{"formula": "O(2×1)/Mo(110) with threefold-hollow adsorption at θ_O = 0.5", "case": "surface O atom (bonded to 3 Mo, and to B of the adsorbate; 0.1 Å above the adsorbate-free surface's top heavy atom) beside intact adsorbed BF3, coverage = 0.89/nm2", "xc": "r²SCAN on r²SCAN+rVV10 geometries", "Bader charge of O (ground state) [e]": -1.31, "Bader charge of O (with the core hole, counting its charge) [e]": -0.86}
{"formula": "InGaZnO4 in the amorphous phase", "case": "Zn atom (with a share of the trapped electrons; neighbours O at 1.98, 2.01 and 2.04 Å; nearest metal Ga at 2.82 Å; 1.65 Å from the defect) at an O vacancy (charge 0; the missing O was bonded to 2 Ga and 1 Zn; nearest metals Ga at 1.6 Å, Zn at 1.6 Å, Ga at 1.7 Å, Zn at 3.1 Å and In at 3.3 Å)", "xc": "LAK on r²SCAN geometries", "remark": "such values missed their lab check; a learned potential made the glass", "quadrupole coupling C_Q of ⁶⁷Zn [MHz]": 19.2, "field-gradient asymmetry η": 0.56}